Calculated properties

hafnium silicate (I41/amd, no. 141), complex formed by a Si antisite on the Hf site and F at the O position, charge 0, spin 1/2, about C1 symmetry, nucleus: O with 2 Si at 1.66 to 1.70 Å and 1 Hf at 2.30 Å, 1.7 Å from the atom with the most spin by PBEsol on HSE06 geometries -> a_iso(¹⁷O) -55.4 MHz, A_dip(¹⁷O) (A∥ = A_iso + 2A_dip) -7.10 MHz, ¹⁷O nuclear quadrupole coupling e²Qq/h -4.65 MHz, Voronoi spin population of the atom 0.044 electrons
m-zirconia, Co at the Zr position, charge +1, spin 2, about C1 symmetry, nucleus: O with 1 Co at 1.92 Å and 2 Zr at 2.08 to 2.09 Å, 1.92 Å from the atom with the most spin by HSE (remark: a lower, rearranged state exists; the ground state is unsure) -> a_iso(¹⁷O) -1.76 MHz, A_dip(¹⁷O) (A∥ = A_iso + 2A_dip) 5.43 MHz, ¹⁷O nuclear quadrupole coupling e²Qq/h -7.67 MHz, asymmetry of the EFG tensor 0.31, Voronoi spin population of the atom -0.144 electrons, PAW-sphere s spin population of the atom -0.001 electrons
ordered Hf0.5Zr0.5O2 (Pc, no. 7), Ta at the Hf position, polar orthorhombic phase, Hf and Zr in alternate (001) planes, charge -2, spin 1/2, about C1 symmetry, nucleus: O with 2 Hf at 2.13 to 2.26 Å and 2 Zr at 2.15 to 2.25 Å, 3.7 Å from the atom with the most spin by r2SCAN on HSE06 geometries (remark: this charge is never the stable one; in a test radical the isotropic part was over 25% off the all-electron value) -> a_iso(¹⁷O) -8.27 MHz, A_dip(¹⁷O) (A∥ = A_iso + 2A_dip) -1.69 MHz
hexagonal lanthanum oxide (P-3m1, no. 164), Zn at the La position, charge -2, spin 1/2, about Cs symmetry, nucleus: O with 4 La at 2.35 to 2.41 Å, 3.75 Å from the atom with the most spin by HSE (remark: this charge is never the stable one) -> a_iso(¹⁷O) -7.17 MHz, A_dip(¹⁷O) (A∥ = A_iso + 2A_dip) -3.45 MHz, ¹⁷O nuclear quadrupole coupling e²Qq/h -0.22 MHz, asymmetry of the EFG tensor 0.28, Voronoi spin population of the atom 0.052 electrons, PAW-sphere s spin population of the atom 0.001 electrons
monoclinic HfO2 (P21/c), Sn on Hf's site next to interstitial Li, charge 0, spin 1/2, about C1 symmetry, nucleus: O with 3 Hf at 2.15 to 2.23 Å and 1 Sn at 2.17 Å, 2.17 Å from the atom with the most spin by HSE (remark: this charge is never the stable one) -> a_iso(¹⁷O) -58.9 MHz, A_dip(¹⁷O) (A∥ = A_iso + 2A_dip) -10.5 MHz, ¹⁷O nuclear quadrupole coupling e²Qq/h -1.29 MHz, asymmetry of the EFG tensor 0.57, Voronoi spin population of the atom 0.073 electrons, PAW-sphere s spin population of the atom 0.007 electrons
α-quartz germanium dioxide (P3121, no. 152), complex formed by Al at the Ge position and Al at the Ge position, charge -1, spin 1/2, about C1 symmetry, nucleus: O with 1 Ge at 1.70 Å and 1 Al at 1.72 Å, 2.88 Å from the atom with the most spin by r2SCAN on HSE06 geometries (remark: in a test radical the isotropic part was over 25% off the all-electron value) -> a_iso(¹⁷O) -3.02 MHz, A_dip(¹⁷O) (A∥ = A_iso + 2A_dip) -7.59 MHz
beta-gallium oxide, Se at the O position, charge +1, spin 1/2, on the O site with 3 Ga at a mean 1.91 Å, about C1 symmetry, nucleus: O with 3 Ga at 1.88 to 2.03 Å, 2.56 Å from the atom with the most spin by r2SCAN on HSE06 geometries (remark: this charge is never the stable one; in a test radical the isotropic part was over 25% off the all-electron value) -> a_iso(¹⁷O) -84.5 MHz, A_dip(¹⁷O) (A∥ = A_iso + 2A_dip) -35.9 MHz
α-alumina (R-3c, no. 167), complex formed by Y at the Al position and Mg at the Al position, charge +2, spin 3/2, about C1 symmetry, nucleus: O with 2 Al at 1.91 to 1.92 Å, 1 Mg at 2.00 Å, 1 Y at 2.12 Å and 1 O at 2.18 Å, 2.62 Å from the atom with the most spin by DD-PBE0 on HSE06 geometries -> a_iso(¹⁷O) -24.4 MHz, A_dip(¹⁷O) (A∥ = A_iso + 2A_dip) -15.6 MHz, ¹⁷O nuclear quadrupole coupling e²Qq/h -4.56 MHz, Voronoi spin population of the atom 0.286 electrons
wurtzite zinc oxide (P63mc, no. 186), complex formed by an O vacancy and Ag at the Zn position, charge +2, spin 1/2, about Cs symmetry, nucleus: O with 4 Zn at 1.96 to 1.97 Å, 5.19 Å from the atom with the most spin by DD-PBE0 on HSE06 geometries -> a_iso(¹⁷O) -2.09 MHz, A_dip(¹⁷O) (A∥ = A_iso + 2A_dip) -2.00 MHz, ¹⁷O nuclear quadrupole coupling e²Qq/h -0.64 MHz, Voronoi spin population of the atom 0.011 electrons
cubic Y2O3 (Ia-3), Sn on Y's site, charge -2, spin 1/2, on the Y site with 6 O at a mean 2.28 Å, about C3 symmetry, nucleus: O with 4 Y at 2.25 to 2.29 Å, 3.83 Å from the atom with the most spin, mean of 3 alike by HSE (remark: this charge is never the stable one) -> a_iso(¹⁷O) -10.9 MHz, A_dip(¹⁷O) (A∥ = A_iso + 2A_dip) -2.62 MHz, ¹⁷O nuclear quadrupole coupling e²Qq/h -0.80 MHz, asymmetry of the EFG tensor 0.38, Voronoi spin population of the atom 0.044 electrons, PAW-sphere s spin population of the atom 0.001 electrons
alpha-quartz silica, complex formed by Sn at the Si position and S at the O position, charge +3, spin 1/2, about C1 symmetry, nucleus: O with 1 S at 1.55 Å and 1 Si at 1.75 Å, 1.55 Å from the atom with the most spin by r2SCAN on HSE06 geometries (remark: in a test radical the isotropic part was over 25% off the all-electron value) -> a_iso(¹⁷O) -25.1 MHz, A_dip(¹⁷O) (A∥ = A_iso + 2A_dip) -25.8 MHz
MgO (Fm-3m), Na on Mg's site next to Na on Mg's site, charge -1, spin 1/2, about C2v symmetry, nucleus: O with 6 Mg at 2.11 to 2.19 Å, 2.64 Å from the atom with the most spin by HSE (remark: HSE06, which gave the structure, may spread the hole too far) -> a_iso(¹⁷O) -22.5 MHz, A_dip(¹⁷O) (A∥ = A_iso + 2A_dip) -32.6 MHz, ¹⁷O nuclear quadrupole coupling e²Qq/h -3.83 MHz, asymmetry of the EFG tensor 0.14, Voronoi spin population of the atom 0.198 electrons, PAW-sphere s spin population of the atom 0.004 electrons